| Compound | Symmetry | Theory | Remark | Formation energy [eV/atom] |
|---|---|---|---|---|
| orthorhombic CuNiSn₈ | No. 21 | PBE | doubtful: it includes the strain energy of another functional's geometry | -0.02 |